First-principles data

| Compound | Space group | System | Method | Remark | Result |
|---|---|---|---|---|---|
| Sn2GeSe3 | P3m1 | neutral Se vacancy (site 3 of 3), 24-atom cell | DFT-r2SCAN | - | calculated electronic gap between occupied and empty levels 0.000 eV |
| double perovskite ReCoBa<sub>2</sub>O<sub>6</sub> | - | Nb substitutional on Re, 1 in 4 | r²SCAN+rVV10 | not the ground state | calculated electronic gap between occupied and empty levels 0.000 eV |
| 1T-TiS<sub>2</sub> | - | Mo substitutional on Ti, 1 in 9 | DFT-r2SCAN | - | calculated electronic gap between occupied and empty levels 0.000 eV |
| NbTe<sub>4</sub> | C2/c, #15 | Rh substitutional on Nb, 1 in 6 | DFT-PBEsol | - | calculated electronic gap between occupied and empty levels 0.000 eV |
| chalcopyrite InCuTe<sub>2</sub> | - | Zr substitutional on Cu, 1 in 8 | DFT-PBEsol | doubtful: the moment doesn't fit the electron count, so bands are partly filled on this k-mesh | calculated electronic gap between occupied and empty levels 0.000 eV |
| chalcopyrite InCuS<sub>2</sub> | I-42d, #122 | Pt substitutional on Cu, 25% Pt | DFT-HSE06 | - | calculated electronic gap between occupied and empty levels 0.000 eV |
| ordered Ga<sub>2.5</sub>Al<sub>0.5</sub>N<sub>2</sub>As | Cm, #8 | P substitutional on N (site 2 of 4), 1 in 12 | DFT (LDA) | - | calculated electronic gap between occupied and empty levels 0.000 eV |
| Al<sub>5</sub>GaAs<sub>5</sub>Sb | P3m1, #156 | neutral antisite As on the Al sublattice (site 1 of 5), 48-atom cell | vdW-DF-cx | - | calculated electronic gap between occupied and empty levels 0.000 eV |
| ordered Hg<sub>0.5</sub>Zn<sub>0.5</sub>Se<sub>0.5</sub>Te<sub>0.5</sub> | R3m, #160 | - | DFT-r2SCAN | - | calculated electronic gap between occupied and empty levels 0.136 eV |
| UNa<sub>4</sub>O<sub>5</sub> | I4/m, #87 | vanadium substitutional on U, 1 in 4 | DD-RSH-CAM | - | calculated electronic gap between occupied and empty levels 2.876 eV; net spin magnetization integrated over the cell 1 Bohr magnetons; highest spin moment of any atom 0.315 Bohr magnetons |
| Sc6AlN7 | R-3m | - | SG4 | - | calculated electronic gap between occupied and empty levels 0.000 eV |
| ilmenite SnZnO<sub>3</sub> | - | Fe substitutional on Zn, 1 in 8 | PBEsol+U | - | calculated electronic gap between occupied and empty levels 0.196 eV |
| Sc4CoSb | C2/c | - | DFT-HSE06 | - | calculated electronic gap between occupied and empty levels 0.000 eV |
| orthorhombic perovskite AlScO<sub>3</sub> | - | Ag substitutional on Al, 1 in 8 | DSH | - | calculated electronic gap between occupied and empty levels 3.917 eV; net spin magnetization integrated over the cell 2 Bohr magnetons; highest spin moment of any atom 0.813 Bohr magnetons |
| Ga<sub>5</sub>InAs<sub>3</sub>Sb<sub>3</sub> | P1, #1 | Hg substitutional on Ga (site 4 of 5), 1 in 20 | DFT-r2SCAN | - | calculated electronic gap between occupied and empty levels 0.000 eV |
| ZnV2O6 | Amm2 | neutral Zn-on-V antisite (7-fold site), 36-atom cell | DD-r²SCANH | - | calculated electronic gap between occupied and empty levels 1.935 eV; net spin magnetization integrated over the cell 3 Bohr magnetons; highest spin moment of any atom 1.740 Bohr magnetons |